Computed values

When In4CuIr3La2 (space group No. 115) is calculated with r2SCAN, the crystal density is 10.41 g cm⁻³, the average nearest-neighbor distance is 2.790 angstrom, the cell parameter a is 4.288 angstrom, the lattice parameter c is 11.95 angstrom and the average distance from the In site to the atoms in its nearest-neighbour shell is 2.700 angstrom.
We ran r2SCAN on PbCuLa3Se7 (space group No. 173) and found that its crystal density is 6.365 g cm⁻³, its average nearest-neighbor distance is 2.626 angstrom, its cell parameter a is 10.76 angstrom, its lattice parameter c is 6.455 angstrom and its mean Pb-site bond distance (CN = 4) is 2.632 angstrom.
We ran r2SCAN on In4Ag3LiBa2 (space group No. 115) and found that its crystal density is 6.535 g cm⁻³, its average nearest-neighbor distance is 2.992 angstrom, its cell parameter a is 4.871 angstrom, its lattice parameter c is 11.40 angstrom and its average distance from the In site to the atoms in its nearest-neighbour shell is 2.831 angstrom.
We ran HSE06 on ZnMnF4 (space group No. 1) (remark: not the ground state) and found that its crystal density is 4.413 g cm⁻³, its average nearest-neighbor distance is 2.038 angstrom, its cell parameter a is 7.114 angstrom, its b lattice parameter is 7.205 angstrom and its lattice parameter c is 7.532 angstrom.